Compound & Space group & System & Functional & Remark & Result \\
\hline
calcium-doped Hf0.5Zr0.5O2 in the polar Pca2_1 phase, Ca on 3.12% of cation sites with compensating V_O on 1.56% of O sites & - & film orientation (001), biaxial strain -1%, one Zr16Hf15CaO63 SQS, switching path: uniform, via Pbcm, oxygen through the cation planes & r2SCAN+rVV10 & - & volume per cation site (TS) 32.74 Å^3; theoretical bandgap energy (at the transition state) 3.64 eV \\
rutile TiO2 with 2 In for Ti and 2 Cl for O in 8 formula units & - & lowest arrangement found, stress-free, space group Imma, the ideal rutile cell's axes a ≤ b & PBEsol on r2SCAN+rVV10 geometries & not checked against measurements & mean Born effective charge Z*aa of Ti 5.68 e; bb component of the Born effective charge tensor averaged over Ti sites 5.68 e; mean Born effective charge Z*cc of Ti 6.48 e; mean Born effective charge Z*aa of In 3.69 e; bb component of the Born effective charge tensor averaged over In sites 3.69 e; mean Born effective charge Z*cc of In 3.98 e \\
decomposition of surface-bound BOH to surface-bound OH and boron adatom on Mo(111) & - & - & rev-vdW-DF2 & - & B-O bond length in the transition state (breaking bond) 1.98 Å; transition-state imaginary-mode wavenumber with immobile slab atoms, sign dropped 276 1/cm; q_Bader(ads) at the TS -1.10 e; ZPE correction to the forward barrier -0.06 eV \\
niobium monocarbide & Fm-3m, No. 225 & γ-line for a rigid shift of 1/6[-1-12] on the (111) plane & PBEsol on r2SCAN geometries & not checked against measurements & unstable SFE with out-of-plane relaxation only 1697 mJ/m²; GSFE at full slip (normal relaxation only) 792 mJ/m² \\
low-density amorphous structure of InGaZnO4 at 5.53 grams per cubic centimetre & - & O atom (bonded to 2 In and 1 Ga at 1.86 to 2.10 Å) (the lower in coupling of 2 such), no defects, quench #7 & LAK on r2SCAN geometries & such values missed their lab check; a learned potential made the glass & ¹⁷O quadrupole coupling constant (C_Q) 4.24 MHz \\
F_O in a-Ga2O3 & - & in place of an O atom that had three Ga nearest neighbors at 1.90, 1.90 and 1.98 Å & DD-PBE0 & a learned potential made the glass; not checked against measurements; one site in one model & O-vacancy filling reaction energy vs. ½F2 (q_empty = 0, q_filled = +1, EF at CBM, favorable below zero) -3.31 eV; O-vacancy filling reaction energy vs. ½F2 (q_empty = +2, q_filled = +1, EF at CBM, favorable below zero) -5.63 eV \\
a-In-Ga-O (cation ratio In:Ga = 1:2) & - & metal atom (of those within 4 Å) whose 1s level changes most at an O vacancy (charge +2) & LAK on r2SCAN geometries & such values missed their lab check; a learned potential made the glass; some sites include a lasting rearrangement of the glass & ⁷¹Ga nuclear quadrupole coupling constant C_Q (mean absolute value, 6 sites with Ga in that position) 27.9 MHz; absolute ⁷¹Ga C_Q (lowest of 6 sites where that metal is Ga) 11.0 MHz; upper end of the range of unsigned ⁷¹Ga quadrupole couplings C_Q at 6 such gallium sites 61.0 MHz; 1σ dispersion of the absolute quadrupole coupling constant C_Q of gallium-71 over 6 sites occupied by gallium 17.6 MHz \\
monoclinic HfO2 & P21/c & Ag on Hf's site & HSE06 & less sure for a partly filled d or f shell; the host's gap may be too narrow & (−/2−) thermodynamic transition level above the valence band edge 2.09 eV; (−/2−) thermodynamic transition level below the conduction band edge 3.60 eV; (2−/3−) thermodynamic transition level above the valence band edge 2.92 eV; (2−/3−) thermodynamic transition level below the conduction band edge 2.76 eV \\
adsorbed NH3 + adsorbed O → adsorbed NH2 + adsorbed OH on Si-terminated TaSi2(10-12) & - & - & RPBE//rev-vdW-DF2 & not checked against measurements; the surface itself rearranges & ΔE_rxn (species adsorbed separately) 0.05 eV \\
the gas-phase ion-pair formation e⁻ + RuOBr4 → RuOBr3⁺ + Br⁻ + e⁻ & - & - & PBE0-D3(BJ)//ωB97X-D3(BJ) & not checked against measurements & thermochemical onset at 0 K 7.03 eV \\
Nb2B3 & Cmcm & (111) top surface, current in that plane and perpendicular to [10-1], single crystal with fully diffuse surfaces & r2SCAN + a Boltzmann size-effect model & not checked against measurements; its bulk resistivity comes from a calculation that missed its lab check & 295 K resistivity of a 5 nm-thick film 30.8 μΩ-cm; 295 K resistivity of a 10 nm-thick film 23.8 μΩ-cm; 295 K resistivity of a 20 nm-thick film 20.0 μΩ-cm \\
hydrogenated amorphous silicon carbonitride (a-SiCN:H, 39 at.% H, Si36N22C28H54 cell) & - & one He atom, at the top of the barrier in one periodic cell's bottleneck, closest contact 2.24 Å between He of the gas and H of the glass, opening centred 2.11 Å from the nearest atom of the undisturbed structure & r2SCAN+rVV10 & the glass is a bond-switching model & highest harmonic frequency from the guest-only partial Hessian 230 1/cm; harmonic wavenumber ν̃ of the 2nd highest guest mode in a rigid glass matrix 160 1/cm \\
trimethylgallium adsorbed on clean MgO(100) & - & undissociated, 0.71 molecules/nm² & ωB97M-V//r2SCAN+rVV10 & not checked against measurements & binding energy to the surface (negative if bound) -1.38 eV \\
anti-NiAs-type rhodium monoboride & - & cell and coordinates from the r²SCAN meta-GGA & LAK + Boltzmann transport with a constant mean free path & not checked against measurements & three-axis-averaged transverse orbital Δρ/ρ(0) at Bℓ = 100 T nm (ℓ the mean free path) 0.44 %; three-axis-averaged transverse orbital Δρ/ρ(0) at Bℓ = 1000 T nm (ℓ the mean free path) 29 %; longitudinal orbital MR (three-axis average, field × mean free path = 100 T nm) 0.19 %; longitudinal orbital MR (three-axis average, field × mean free path = 1000 T nm) 12 % \\
Si-terminated tetragonal MoSi2(112) surface with one Si atom at 4.4 Å depth replaced by I & - & - & rev-vdW-DF2 & this method missed its lab check on pure metals & I_Si defect formation energy with chemical potentials fixed by gas-phase HI minus ½ H2 for I and the elemental solid for Si 3.58 eV \\
Se-site-doped 2H-WSe2 (P63/mmc) with an atomic ratio As/(Se + As) of 1.56% (5.0×10²⁰ cm⁻³) & - & bulk layered material, ordered neutral dopants, lattice constants fixed at pristine r2SCAN+rVV10 values, SOC neglected & r2SCAN on r2SCAN+rVV10 geometries & the same calculation in HSE06 missed its lab check; the sampled k-points may miss some valleys & hole optical effective mass (undoped host, same hole concentration, jellium background) 0.889 m_e; bare plasma frequency ωp of the pristine host at equal hole density in a uniform neutralising background 0.884 eV \\
the product complex of the gas-phase protolysis Mo(CH2CHCH2)Cp(CO)2 + HI → MoCpI(CO)2 + CH3CHCH2 & - & singlet & PW6B95-D3(BJ)//ωB97X-D3(BJ) & not checked against measurements & 298 K enthalpy referenced to the isolated reactants -93.3 kJ/mol \\
single Ni atom on free-standing graphene with a six-atom vacancy (one ring removed) whose 6 edge atoms are substituted by O & - & - & r2SCAN+rVV10 & this method missed its lab check & adsorption energy at the most stable site, relative to the isolated atom (positive = bound) 1.40 eV; lowest-energy-site energy with respect to bulk nickel 3.44 eV; energy of the most strongly bound site measured from the adatom state on the pristine sheet -0.21 eV \\
decomposition of surface-bound POF3 to surface-bound PF2O and fluorine adatom on Rh(211) & - & - & rev-vdW-DF2 & not checked against measurements & ΔE_rxn (species adsorbed separately) -1.00 eV \\
B at the coincidence interface of Cu(111) with N-terminated TiN(111) & - & one solute atom per 0.66 nm², matched at 4:3 surface cells, rotated by 30°, TiN strained by -2.4% and -2.4% & r2SCAN & not checked against measurements; an idealized interface, with no sites tried inside the TiN & E_seg^FS, interstitial solute from bulk Cu to the TiN fracture surface (negative = bound) -3.58 eV \\
metathesis reaction Ni(CH2CHCH2)2 + Al(CH3)3 → Ni(CH2CHCH2)(CH3) + Al(CH2CHCH2)(CH3)2 in the gas phase & - & - & collision-limit rate theory on PBE0-D3(BJ)//ωB97X-D3(BJ) & not checked against measurements; no saddle was found, and the real rate may be far lower; one step's saddle wasn't found in DFT & log10 of an upper limit on the rate constant (cm³ molecule⁻¹ s⁻¹) at 100 °C in the high-pressure limit -27.0; log10 of an upper limit on the rate constant (cm³ molecule⁻¹ s⁻¹) at 200 °C in the high-pressure limit -22.8; log10 of an upper limit on the rate constant (cm³ molecule⁻¹ s⁻¹) at 300 °C in the high-pressure limit -20.1; log10 of an upper limit on the rate constant (cm³ molecule⁻¹ s⁻¹) at 400 °C in the high-pressure limit -18.1 \\
gaseous InMe3(CO) & - & name: carbonyltrimethylindium & ωB97M-V//ωB97X-D3(BJ) & - & weight of C-centered 2p orbitals in the vertical-ionization hole orbital 76 %; weight of In-centered 5p orbitals in the vertical-ionization hole orbital 11 %; weight of H-centered 1s orbitals in the vertical-ionization hole orbital 5 %; weight of C-centered 2s orbitals in the vertical-ionization hole orbital 4 %; hole-orbital RMS radius (vertical ionisation) 2.0 Å \\
anatase TiO2 with 1 Sc for Ti and 1 V for Ti in 8 formula units & - & lowest arrangement found, stress-free, space group P-42m, the ideal anatase cell's axes a ≤ b, single domain at 0 K and fixed strain & LDA & the same calculation in r2SCAN+rVV10 missed its lab check & ⟨εs⟩ 43.9; εa(0) 51.0; b-axis static k value 51.0; static dielectric constant along c 29.8 \\
cubic yttria & Ia-3, No. 206 & N(O) center, charge 0, spin 1/2, about C1 symmetry, nucleus: O with 4 Y at 2.26 to 2.32 Å, 2.94 Å from the atom with the most spin & r2SCAN on HSE06 geometries & in a test radical the isotropic part was over 25% off the all-electron value & ¹⁷O isotropic hyperfine coupling constant -5.18 MHz; A_dip(¹⁷O) (A∥ = A_iso + 2A_dip) -3.99 MHz \\